Calculated properties

formula & case & theory & remark & result \\
\hline
SiC adsorbed on Al-terminated Al3Ti(110) & - & r2SCAN+rVV10//rev-vdW-DF2 & the same calculation in rev-vdW-DF2 missed its lab check & formation energy taking CH$_{4}$(g), SiH$_{4}$(g) and H$_{2}$(g) as reference states 1.44 eV \\
gas-phase reaction AlMe2(SH) → AlMe2 + SH & - & CCSD(T)//PBE0-D3(BJ) & not checked against measurements & ΔH$_{diss}$(298 K) of the bond 408.7 kJ/mol \\
bare TiN (100) substrate & C atom (bonded to 3 H and Al) of intact adsorbed AlMe3, adsorption density 0.86 nm⁻² & r2SCAN ΔSCF on r2SCAN+rVV10 geometries & not checked against measurements; the hole is probably overscreened in this small cell & C 1s binding energy plus the adsorbate-free surface's work function, minus the 1s binding energy of C bonded to 3 H and Al in gaseous AlMe3 -2.36 eV; final-state (screening) part of the C 1s shift (relative to C bonded to 3 H and Al in gaseous AlMe3, after adding the adsorbate-free surface's work function) -2.03 eV \\
clean Ru(0001) surface & reaction C5H14NSi* + NH3 → SiMe3(NMe2) + NH2* at a full inhibitor layer of (dimethylamino)trimethylsilane (bound by SiMe3(NMe2) → SiC5H14N* + ½ H2; 1.9 per nm²), 1.57 nm² surface unit cell, gas-phase pressure of 10 Pa & transition-state theory on r2SCAN+rVV10 & this method missed its lab check on layers' densities and losses & Arrhenius activation energy at 250 °C, relative to the adsorbed state 1.39 eV; log10 of the pre-exponential factor for the reaction from the adsorbed state in s⁻¹ at 250 °C 13.4; log10 of the first-order rate constant for reaction of the adsorbed species, in s⁻¹, at 250 °C 0.0; log10 of the reverse rate constant in s⁻¹ at 250 °C 2.5; E$_{a}$ for desorption of the gaseous product (Arrhenius, 250 °C) 0.98 eV; log10 of the pre-exponential factor for product desorption in s⁻¹ at 250 °C 19.1 \\
the gas-phase reaction BiMe2Ph → BiMe2 + Ph & - & a collision-limit estimate on ωB97M-V//PBE0-D3(BJ) & not checked against measurements & upper limit of log10 k∞ (k∞ in s⁻¹) at 200 °C -9.1; upper limit of log10 k∞ (k∞ in s⁻¹) at 300 °C -4.2; upper limit of log10 k∞ (k∞ in s⁻¹) at 400 °C -0.8 \\
the reaction Si2* → 2 Si* on Ni-terminated δ-Ni2Si(100) (axes b < a < c) & - & harmonic transition-state theory on RPBE//rev-vdW-DF2 & the surface itself rearranges; the saddle has no imaginary mode on a rigid slab & log₁₀(k_−1/s⁻¹), reverse step, per site with θ = 1 for each reacting adsorbate, T = 300 °C 8.5 \\
bare Ru(0001) compared with β-Si$_{3}$N$_{4}$(0001) terminated by 6.0 OH and 6.0 NH groups per nm² & initial uptake of tricarbonyl(trimethylenemethane)ruthenium after the inhibitor bis(dimethylamino)dimethylsilane (100 Pa; a layer with a one-molecule gap in each cell wherever it stays), p$_{precursor}$ = 10 Pa & transition-state theory on rev-vdW-DF2//r2SCAN+rVV10 (no better than guessing on published processes) & this method missed its lab check on sticking probabilities; first steps on ideal surfaces, not a film's selectivity; the slab has a lower form; this approach missed its lab check on selectivity; uptake on Ru(0001) may be too high & log10 of the uptake rate on Ru(0001) over that on hydroxylated Si$_{3}$N$_{4}$ at 150 °C 15.1 \\
amorphous Al$_{2}$O$_{3}$ surface with OH at an areal density of 7.2 nm⁻² & surface Al atom (bonded to 5 O, and to F of the adsorbate; 2.0 Å below the adsorbate-free surface's top heavy atom) beside intact adsorbed CH3F, adsorption density 0.90 nm⁻² & PBEsol ΔSCF on r2SCAN+rVV10 geometries & its lab check passed, but had no case like this; one small patch, and a learned potential made the glass; the surface is metastable, as it has a lower form; its calibration, in a metal, may not carry over & Al 2p3/2 BE (vs. E$_{vac}$ of the adsorbate-free surface, one-point calibration to experiment) 79.80 eV \\